r2SCAN predicts that a neutral As vacancy in Pd3As in P1 (32-atom cell) has a mean outward shift of the defect site's first shell of neighbours of -0.074 Å and a largest shift of a host atom of 0.271 Å.
r2SCAN predicts that neutral yttrium on the tin site (Y_Sn) in tetragonal La2YSn in P4/mmm (32-atom supercell) has a mean outward shift of the defect site's first shell of neighbours of 0.053 Å and a largest shift of a host atom of 0.122 Å.
r2SCAN predicts that a neutral Sb-on-Al antisite (next to 2 P and 2 Sb) in Al5PSb4 in Imm2 (70-atom cell) has a mean outward shift of the defect site's first shell of neighbours of 0.237 Å and a largest shift of a host atom of 0.441 Å.
r2SCAN+D3(BJ) gives a neutral Se-on-Te antisite (site 1 of 4) in HfZrSe2Te2 in Pm (24-atom cell) a mean outward shift of the defect site's first shell of neighbours of -0.055 Å and a largest shift of a host atom of 0.066 Å.
PBEsol gives a neutral Rh vacancy in Mg6RhPt in C2/m (32-atom cell) a mean outward shift of the defect site's first shell of neighbours of -0.045 Å and a largest shift of a host atom of 0.056 Å.
r2SCAN gives a neutral Ta-on-Mo antisite (next to 4 Mo and 4 Ta) in TaNbMo2 in Pmmm (32-atom cell) a mean outward shift of the defect site's first shell of neighbours of 0.034 Å and a largest shift of a host atom of 0.052 Å.
r2SCAN gives a neutral iridium vacancy (V_Ir) (next to 6 La and 1 Ni) in rhombohedral La6Ir2PtNi in R3 (30-atom supercell) a mean outward shift of the defect site's first shell of neighbours of 0.091 Å and a largest shift of a host atom of 0.137 Å.
r2SCAN gives neutral cobalt on the germanium site (Co_Ge) in cubic Ba3Co4Ge4 in I-43m (33-atom supercell) (remark: doubtful) a mean outward shift of the defect site's first shell of neighbours of -0.023 Å and a largest shift of a host atom of 0.228 Å.
r2SCAN predicts that a neutral nitrogen vacancy (V_N) (next to 6 Ti) in rhombohedral Zr2Ti2CrN5 in R3m (40-atom supercell) has a mean outward shift of the defect site's first shell of neighbours of 0.079 Å and a largest shift of a host atom of 0.087 Å.
r2SCAN gives a neutral iridium vacancy (Vac_Ir) (site 2 of 3) in tetragonal La2VIr4Si3 in P-4m2 (30-atom supercell) a mean outward shift of the defect site's first shell of neighbours of -0.024 Å and a largest shift of a host atom of 0.073 Å.
PBEsol gives a neutral gallium vacancy (V_Ga) in tetragonal Fe4Ir2GaGe in P-4m2 (32-atom supercell) a mean outward shift of the defect site's first shell of neighbours of -0.092 Å and a largest shift of a host atom of 0.133 Å.
r2SCAN predicts that a neutral selenium vacancy (V_Se) (next to 1 Ag and 3 In) in rhombohedral AgIn4SbSe8 in R3m (28-atom supercell) has a mean outward shift of the defect site's first shell of neighbours of 0.336 Å and a largest shift of a host atom of 0.610 Å.
r2SCAN gives neutral manganese on the platinum site (Mn_Pt) (next to 1 Mn and 11 Pt) in tetragonal MnPt8 in I4/mmm (27-atom supercell) a mean outward shift of the defect site's first shell of neighbours of -0.026 Å and a largest shift of a host atom of 0.058 Å.
r2SCAN gives a neutral palladium vacancy (V_Pd) (next to 2 Mg, 8 Pd and 2 W) in tetragonal MgWPd6 in P4/mmm (32-atom supercell) a mean outward shift of the defect site's first shell of neighbours of -0.047 Å and a largest shift of a host atom of 0.127 Å.
r2SCAN predicts that a neutral scandium vacancy (V_Sc) (site 4 of 4) in monoclinic ordered Sc0.875Ga0.125N in C2/m (32-atom supercell) has a mean outward shift of the defect site's first shell of neighbours of 0.151 Å and a largest shift of a host atom of 0.173 Å.
r2SCAN+D3(BJ) gives a neutral Se vacancy (site 4 of 4) in Hf3ZrS2Se6 in P1 (36-atom cell) a mean outward shift of the defect site's first shell of neighbours of 0.371 Å and a largest shift of a host atom of 0.374 Å.